Computed values

amorphous indium-gallium oxide (1:5 In:Ga), O atom (bonded to 1 In and 2 Ga; 3.94 Å from the defect) at an O vacancy holding two H (charge +2; as one H on metal and a hydroxyl; the missing O was bonded to 3 Ga; nearest metals Ga at 1.9 Å, Ga at 2.2 Å, Ga at 2.3 Å, In at 3.5 Å and Ga at 3.7 Å) / LAK on r2SCAN geometries (remark: such values missed their lab check; a learned potential made the glass) / electric quadrupole coupling constant C_Q of the O-17 nucleus 4.28 MHz
amorphous In-Ga-Zn oxide (In:Ga:Zn = 1:1:2), O atom (bonded to 1 Ga and 2 Zn; 3.90 Å from the defect) at an O vacancy holding one H (charge -1; as H on metal; the missing O was bonded to 2 In and 2 Zn; nearest metals Zn at 1.7 Å, Zn at 2.0 Å, In at 2.1 Å, In at 2.1 Å and In at 3.1 Å) / LAK on r2SCAN geometries (remark: such values missed their lab check; a learned potential made the glass; it may ionize in a larger cell; metals trap two of the electrons, and in HSE06 such forms are almost never as stable as charge +1) / electric quadrupole coupling constant C_Q of the O-17 nucleus 4.12 MHz
amorphous Ga₂O₃, O atom (bonded to 2 Ga; 2.77 Å from the defect) at an O vacancy holding one H (charge +1; as H on metal; the missing O was bonded to 3 Ga; nearest metals Ga at 1.9 Å, Ga at 2.0 Å, Ga at 2.4 Å, Ga at 2.8 Å and Ga at 3.6 Å) / HSE06 on r2SCAN geometries (remark: such values missed their lab check; a learned potential made the glass; the sign means little, as η is near 1) / electric quadrupole coupling constant C_Q of the O-17 nucleus -4.86 MHz
amorphous gallium-zinc oxide (1:2 Ga:Zn), O atom (bonded to 2 Ga and 1 Zn; 3.09 Å from the defect) at interstitial H (charge +1; as a hydroxyl; nearest metals Ga at 2.5 Å, Zn at 2.5 Å, Zn at 2.8 Å, Ga at 3.0 Å and Zn at 3.3 Å) / HSE06 on r2SCAN geometries (remark: such values missed their lab check; a learned potential made the glass; includes a lasting rearrangement of the glass) / electric quadrupole coupling constant C_Q of the O-17 nucleus 6.09 MHz
amorphous In-Ga-Zn-O (In:Ga:Zn = 2:1:3), O atom (bonded to 1 In, 1 Ga and 2 Zn at 1.88 to 2.31 Å), defect-free, melt-quenched sample 4 / HSE06 on r2SCAN geometries (remark: such values missed their lab check; a learned potential made the glass) / electric quadrupole coupling constant C_Q of the O-17 nucleus 1.87 MHz
low-density a-InGaZnO₄ model with ρ = 4.75 g·cm⁻³, O atom (bonded to 1 In and 2 Zn; 3.54 Å from the defect) at an O vacancy with one H 3.0 Å away (charge -1; as H on metal; the missing O was bonded to 2 In and 1 Zn; the metals nearest to the vacant site are In at 1.4 Å, In at 2.4 Å, Zn at 2.6 Å, Ga at 3.1 Å and In at 3.7 Å) / r2SCAN (remark: such values missed their lab check; a learned potential made the glass; metals trap two of the electrons, and in HSE06 such forms are almost never as stable as charge +1) / electric quadrupole coupling constant C_Q of the O-17 nucleus -4.55 MHz / quadrupolar asymmetry 0.74
amorphous In-Ga oxide (In:Ga = 3:1), O atom (bonded to 3 In and 1 Ga; 2.66 Å from the defect) at interstitial H (charge +1; as a hydroxyl; nearest metals Ga at 2.2 Å, In at 2.6 Å, In at 2.6 Å, In at 2.7 Å and In at 2.7 Å) / HSE06 on r2SCAN geometries (remark: such values missed their lab check; a learned potential made the glass) / electric quadrupole coupling constant C_Q of the O-17 nucleus 2.75 MHz
amorphous In-Ga-Zn-O (In:Ga:Zn = 2:3:1), O atom (bonded to 3 In and 1 Zn; 3.14 Å from the defect) at an O vacancy (charge +2; the missing O was bonded to 4 In; nearest metals In at 2.2 Å, In at 2.4 Å, In at 2.6 Å, Ga at 2.7 Å and In at 2.8 Å) / LAK on r2SCAN geometries (remark: such values missed their lab check; a learned potential made the glass) / electric quadrupole coupling constant C_Q of the O-17 nucleus -1.69 MHz
amorphous indium-gallium oxide (1:1 In:Ga), O atom (bonded to 1 In and 2 Ga; 2.88 Å from the defect) at interstitial H (charge -1; as a hydroxyl; nearest metals Ga at 2.3 Å, In at 2.6 Å, In at 2.7 Å, Ga at 2.7 Å and Ga at 2.7 Å) / LAK on r2SCAN geometries (remark: such values missed their lab check; a learned potential made the glass; metals trap two of the electrons, and in HSE06 such forms are almost never as stable as charge +1; includes a lasting rearrangement of the glass) / electric quadrupole coupling constant C_Q of the O-17 nucleus 5.79 MHz
amorphous In-Ga-Zn-O (In:Ga:Zn = 1:3:2), O atom (bonded to 3 Ga at 1.86 to 1.94 Å), defect-free, melt-quenched sample 6 / r2SCAN (remark: such values missed their lab check; a learned potential made the glass) / electric quadrupole coupling constant C_Q of the O-17 nucleus 4.58 MHz / quadrupolar asymmetry 0.52
amorphous indium-zinc oxide (1:2 In:Zn), O atom (bonded to 1 In and 3 Zn at 1.98 to 2.15 Å), defect-free, melt-quenched sample 4 / r2SCAN (remark: such values missed their lab check; a learned potential made the glass) / electric quadrupole coupling constant C_Q of the O-17 nucleus -1.81 MHz / quadrupolar asymmetry 0.09
amorphous In-Ga-Zn-O (In:Ga:Zn = 3:2:1), O atom (bonded to 3 In at 2.07 to 2.12 Å), defect-free, melt-quenched sample 3 / HSE06 on r2SCAN geometries (remark: such values missed their lab check; a learned potential made the glass) / electric quadrupole coupling constant C_Q of the O-17 nucleus 5.97 MHz
amorphous gallium-zinc oxide (2:1 Ga:Zn), O atom (bonded to 1 Ga and 2 Zn; 3.32 Å from the defect) at an O vacancy (charge +2; the missing O was bonded to 3 Ga; nearest metals Ga at 2.1 Å, Ga at 2.1 Å, Ga at 2.6 Å, Ga at 2.8 Å and Zn at 2.9 Å) / r2SCAN (remark: such values missed their lab check; a learned potential made the glass) / electric quadrupole coupling constant C_Q of the O-17 nucleus 3.52 MHz / quadrupolar asymmetry 0.33
amorphous indium-zinc oxide (2:1 In:Zn), O atom (bonded to 3 In and 1 Zn; 3.43 Å from the defect) at an O vacancy holding two H (charge +2; as one H on metal and a hydroxyl; the missing O was bonded to 3 In and 1 Zn; nearest metals In at 2.1 Å, In at 2.1 Å, In at 2.6 Å, Zn at 2.9 Å and In at 3.2 Å) / LAK on r2SCAN geometries (remark: such values missed their lab check; a learned potential made the glass) / electric quadrupole coupling constant C_Q of the O-17 nucleus 2.74 MHz
amorphous In-Ga-Zn-O (In:Ga:Zn = 1:3:6), O atom (bonded to 1 Ga and 3 Zn at 1.86 to 2.11 Å), defect-free, melt-quenched sample 8 / HSE06 on r2SCAN geometries (remark: such values missed their lab check; a learned potential made the glass) / electric quadrupole coupling constant C_Q of the O-17 nucleus -2.36 MHz
amorphous In-Ga-Zn-O (In:Ga:Zn = 2:1:2), O atom (bonded to 3 In and 1 Zn; 3.02 Å from the defect) at an O vacancy (charge 0; the missing O was bonded to 1 In and 3 Zn; nearest metals Zn at 1.5 Å, In at 1.9 Å, Zn at 2.3 Å, Zn at 2.5 Å and Zn at 3.7 Å) / HSE06 on r2SCAN geometries (remark: such values missed their lab check; a learned potential made the glass) / electric quadrupole coupling constant C_Q of the O-17 nucleus 1.16 MHz
amorphous gallium-zinc oxide (1:5 Ga:Zn), O atom (bonded to 4 Zn; 3.33 Å from the defect) at interstitial H (charge -1; as a hydroxyl; nearest metals Zn at 2.5 Å, Zn at 2.6 Å, Zn at 2.7 Å, Zn at 2.8 Å and Zn at 2.9 Å) / LAK on r2SCAN geometries (remark: such values missed their lab check; a learned potential made the glass; metals trap two of the electrons, and in HSE06 such forms are almost never as stable as charge +1; includes a lasting rearrangement of the glass) / electric quadrupole coupling constant C_Q of the O-17 nucleus 1.19 MHz
amorphous indium-zinc oxide (5:1 In:Zn), O atom (bonded to 3 In; 2.68 Å from the defect) at interstitial H (charge -1; as a hydroxyl; nearest metals In at 2.5 Å, In at 2.6 Å, In at 2.6 Å, In at 2.8 Å and In at 2.9 Å) / HSE06 on r2SCAN geometries (remark: such values missed their lab check; a learned potential made the glass; it may ionize in a larger cell; metals trap two of the electrons, and in HSE06 such forms are almost never as stable as charge +1) / electric quadrupole coupling constant C_Q of the O-17 nucleus 5.66 MHz
amorphous In-Ga-Zn-O (In:Ga:Zn = 3:1:1), O atom (bonded to 2 In and 2 Zn at 2.12 to 2.14 Å), defect-free, melt-quenched sample 8 / r2SCAN (remark: such values missed their lab check; a learned potential made the glass) / electric quadrupole coupling constant C_Q of the O-17 nucleus 2.55 MHz / quadrupolar asymmetry 0.28
amorphous In-Ga-Zn-O (In:Ga:Zn = 2:1:1), O atom (bonded to 3 In and 1 Ga; to 2 In and 1 Ga without the defect; 2.16 Å from the defect) at an O vacancy (charge +2; the missing O was bonded to 1 In and 2 Ga; nearest metals Ga at 1.7 Å, Ga at 2.2 Å, In at 2.3 Å, Zn at 3.1 Å and In at 3.3 Å) / LAK on r2SCAN geometries (remark: such values missed their lab check; a learned potential made the glass; includes a lasting rearrangement of the glass) / electric quadrupole coupling constant C_Q of the O-17 nucleus -1.67 MHz
amorphous In-Ga-Zn-O (In:Ga:Zn = 1:4:1), O atom (bonded to 3 Ga at 1.86 to 1.90 Å), defect-free, melt-quenched sample 8 / HSE06 on r2SCAN geometries (remark: such values missed their lab check; a learned potential made the glass) / electric quadrupole coupling constant C_Q of the O-17 nucleus 4.96 MHz
amorphous In-Ga-Zn-O (In:Ga:Zn = 1:2:1), O atom (bonded to 1 In, 1 Ga and 1 Zn; 3.04 Å from the defect) at an O vacancy holding two H (charge +2; as one H on metal and a hydroxyl; the missing O was bonded to 1 In, 1 Ga and 1 Zn; nearest metals Zn at 1.9 Å, Ga at 2.1 Å, In at 2.9 Å, Ga at 3.3 Å and Ga at 3.3 Å) / HSE06 on r2SCAN geometries (remark: such values missed their lab check; a learned potential made the glass) / electric quadrupole coupling constant C_Q of the O-17 nucleus 6.14 MHz
amorphous indium-zinc oxide (1:5 In:Zn), O atom (bonded to 4 Zn; 3.48 Å from the defect) at an O vacancy holding one H (charge +1; as H on metal; the missing O was bonded to 4 Zn; nearest metals Zn at 1.9 Å, Zn at 2.0 Å, Zn at 2.1 Å, Zn at 3.1 Å and Zn at 3.1 Å) / LAK on r2SCAN geometries (remark: such values missed their lab check; a learned potential made the glass) / electric quadrupole coupling constant C_Q of the O-17 nucleus 1.47 MHz
amorphous indium-gallium oxide (1:2 In:Ga), O atom (bonded to 3 Ga; 2.90 Å from the defect) at an O vacancy holding one H (charge -1; as H on metal; the missing O was bonded to 1 In and 2 Ga; nearest metals Ga at 1.7 Å, Ga at 1.9 Å, In at 2.2 Å, In at 3.2 Å and Ga at 3.5 Å) / r2SCAN (remark: such values missed their lab check; a learned potential made the glass; the structure isn't a minimum in HSE06; metals trap two of the electrons, and in HSE06 such forms are almost never as stable as charge +1) / electric quadrupole coupling constant C_Q of the O-17 nucleus 6.29 MHz / quadrupolar asymmetry 0.17